DFT results

transition-state theory on rev-vdW-DF2//r2SCAN+rVV10 predicts that the reaction Ru(PhEt)(Et-chd) → Ru(PhEt)* + Et-chd (Ru(PhEt)(Et-chd) = (1-ethyl-1,4-cyclohexadiene)(ethylbenzene)ruthenium) at a full inhibitor layer of bis(dimethylamino)dimethylsilane (bound by SiMe2(NMe2)2 + H* → SiC4H12N* + C2H7N; 0.7 per nm²) on methylated amorphous SiO2 (a model of SiOCH), with 2.8 Si-CH3 and 1.4 OH per nm² (1.45 nm² cell, gas at 10 Pa) (remark: not checked against measurements; a spectator ligand has slipped on or left its metal; no saddle was found; one patch of a glass that a learned potential made; the products lie above the transition state; the slab may have a lower form; with estimated vibrations) has a log10 of the net rate per site in s⁻¹, ignoring competing reactions (150 °C) of -35.8, a log10 of the net rate per site in s⁻¹, ignoring competing reactions (250 °C) of -28.2 and a log10 of the net rate per site in s⁻¹, ignoring competing reactions (350 °C) of -23.0.
r2SCAN+rVV10 predicts that the reaction C3H7O* → C3H6O + H* at a full inhibitor layer of isopropanol (bound by iPrOH → C3H7O* + ½ H2; 4.0 per nm²) on bare W(110) (1.48 nm² cell) (remark: this method missed its lab check on layers' densities and losses) has an activation barrier of 0.88 eV, a reaction energy (to the adsorbed products) of 0.16 eV, a reaction energy (to the separated products) of 1.70 eV and a desorption energy of the gaseous product of 1.53 eV.
rev-vdW-DF2//r2SCAN+rVV10 gives the reaction [C5H4N]* + Mo(CO)6 → [C5H4N]Mo(CO)5* + CO at a full inhibitor layer of pyridine (bound by pyridine → C5H4N* + ½ H2; 4.5 per nm²), less one molecule per cell, on bare TiN(100) (1.78 nm² cell) (remark: not checked against measurements; from a constrained structure, not a true saddle) a transition-state energy (relative to the separated reactants) of 3.86 eV.
transition-state theory on ωB97M-V//r2SCAN+rVV10 predicts that the reaction MoF5* + H2 → MoHF4* + HF on amorphous WO3 with 4.1 OH per nm² (a model of tungsten's native oxide), carrying the product of MoF6 → MoF5* + F* (1.46 nm² surface unit cell, gas-phase pressure of 10 Pa) (remark: not checked against measurements; a higher saddle may lie on the way; an unconfirmed saddle; one patch of a glass that a learned potential made; the precursor's own reaction is doubtful) has a Arrhenius activation energy of the reaction from the adsorbed state (250 °C) of 1.73 eV, a log10 of the rate constant of the reaction from the adsorbed state in s⁻¹ (250 °C) of -6.1 and a log10 of the reaction probability per collision (250 °C) of -18.9.
transition-state theory on r2SCAN+rVV10 predicts that the reaction HfCp(OMe)3 → Hf(C5H5)(OMe)2* + OMe* (HfCp(OMe)3 = (cyclopentadienyl)trimethoxohafnium) at a full inhibitor layer of acetic acid (bound by AcOH → C2H3O2* + ½ H2; 6.7 per nm²), less one molecule per cell, on bare Cu(111) (1.48 nm² cell, gas at 10 Pa) (remark: not checked against measurements; the inhibitors move aside, over an unknown barrier; with estimated vibrations) has a Arrhenius activation energy of the reaction from the adsorbed state (250 °C) of 0.84 eV, a log10 of the prefactor of the reaction from the adsorbed state in s⁻¹ (250 °C) of 10.5, a log10 of the rate constant of the reaction from the adsorbed state in s⁻¹ (250 °C) of 2.4, a log10 of the reverse rate constant in s⁻¹ (250 °C) of 3.1 and a log10 of the forward rate per site in s⁻¹, ignoring the reverse reaction (250 °C) of -5.0.
HSE06-D3(BJ)//r2SCAN+rVV10 predicts that the reaction SiMe3(NHSiMe3) → SiMe3* + NHSiMe3* (with one of the surface's OH pulled off it and onto the Si, so that the unit has no bond to the surface; SiMe3(NHSiMe3) = hexamethyldisilazane) on amorphous HfO2 with 6.7×10¹⁴ OH/cm² (simulation cell cross-section 1.19 nm²) (remark: not checked against measurements; a product has no bond to the surface, and might desorb; one patch of a glass that a learned potential made) has a reaction energy (from the separated reactants to the adsorbed products) of -1.15 eV.
transition-state theory on r2SCAN+rVV10 gives the reaction C8H17S* + H2 → OctSH + H* at a full inhibitor layer of 1-octanethiol (bound by OctSH + OH* → C8H17S* + H2O; 4.5 per nm²) on amorphous Al2O3 with 7.2×10¹⁴ OH/cm² (1.11 nm² surface unit cell, gas-phase pressure of 10 Pa) (remark: this method missed its lab check on layers' densities and losses; one patch of a glass that a learned potential made; the slab has a lower form) a Arrhenius activation energy of the reaction from the adsorbed state (250 °C) of 1.39 eV, a log10 of the prefactor of the reaction from the adsorbed state in s⁻¹ (250 °C) of 11.5, a log10 of the rate constant of the reaction from the adsorbed state in s⁻¹ (250 °C) of -1.9, a log10 of the reverse rate constant in s⁻¹ (250 °C) of 6.6, a Arrhenius activation energy of desorption of the gaseous product (250 °C) of 0.90 eV and a log10 of the prefactor of desorption of the gaseous product in s⁻¹ (250 °C) of 19.3.
r2SCAN+rVV10 gives the reaction Hf(MeCp)2Me(OMe) → C14H19HfO* + H* (by C-H scission; Hf(MeCp)2Me(OMe) = methoxo(methyl)bis(methylcyclopentadienyl)hafnium) on bare Pt(111) (1.07 nm² cell) (remark: this method missed its lab check on barriers; its electronic state is in doubt) an activation barrier (from the adsorbed state) of 0.78 eV and a transition-state energy (relative to the separated reactants) of -1.34 eV.